According to DFT-r2SCAN, Mg3HgS4 (space group P-43m) has a dE_g/dP of 53.5 meV/GPa, a theoretical derivative of the band gap with respect to ln V of -3.17 eV, a theoretical dE_g^dir/d ln V of -3.17 eV and a bulk modulus under hydrostatic loading of 59.3 GPa.
According to DFT-r2SCAN, tetragonal Sr3Cu2O7 (space group I4/mmm) has a copper 3d occupation number per atom of 8.8, a barycentre of the filled part of the Cu 3d band referenced to the Fermi energy of -3.75 eV, an oxygen 2p occupation number per atom of 5.1 and a barycentre of the filled part of the O 2p band referenced to the Fermi energy of -1.97 eV.
According to DFT-r2SCAN, rhombohedral KZrS2 (space group R-3m) has a real part of the dielectric function at 633 nm of 3.3 and an imaginary part of the dielectric function at 633 nm of 0.51.
At the DFT-r2SCAN level, tetragonal TaVNi14 (space group P4/mmm) shows a magnetic moment per atom of 0.3 μB/atom.
At the r²SCAN+U level, monoclinic CeU2O7 (space group C2/m) shows a U-projected spin moment magnitude from a calculation with spin-orbit coupling of 0.76 μ_B.
At the DFT-r2SCAN level, cubic Co2Pd (space group Fd-3m) shows an ε2^inter(3 eV) of 18 and an ε2^inter(5 eV) of 5.4.
According to r²SCAN+rVV10, orthorhombic SrAgScTe3 (space group Pnma) has a silver 4d occupation number per atom of 9.9, an occupied Ag 4d band center relative to the valence band maximum of -4.62 eV, a scandium 3d occupation number per atom of 1.7, an occupied Sc 3d band center relative to the valence band maximum of -2.49 eV, a tellurium 5s occupation number per atom of 1.8 and an occupied Te 5s band center relative to the valence band maximum of -11.08 eV.
At the DFT-r2SCAN level, orthorhombic Y6MgAg5 (space group Immm) shows a real part of the dielectric function at 633 nm of -3.0 and an imaginary part of the dielectric function at 633 nm of 9.3.
At the DFT-r2SCAN level, tetragonal SrLa5 (space group P4/mmm) shows an elastic shear modulus of 14.5 GPa, a Young's modulus of 35.0 GPa, a Poisson's ratio σ of 0.20, a D_calc of 5.25 g/cc, a bulk modulus under hydrostatic loading of 19.6 GPa and a universal anisotropy index (5G_V/GR + KV/KR − 6) of 0.70.
At the DFT-HSE06 level, brucite Mg(OH)2 shows a theoretical Eg^dir of 6.45 eV and a theoretical band gap including spin-orbit coupling of 6.44 eV.
At the r²SCAN+U level, monoclinic Cs7Cu6F19 (space group P21/c) shows a NN Cu–F separation of 1.87 angstrom and a NN Cs–F separation of 2.97 angstrom.
At the r²SCAN+rVV10 level, monoclinic K2InAs2 (space group C2/m) shows a plasma frequency ωp of 0.78 eV, a root-mean-square Fermi velocity of 1.92 ×10⁵ m/s, a bulk resistivity × electron mean free path of 190 ×10⁻¹⁶ Ω m², a ħω_p,min of 0.49 eV, a plasma frequency along the direction where it is highest of 1.11 eV and a product of resistivity and electron mean free path along the most favourable axis of 89.0 ×10⁻¹⁶ Ω m².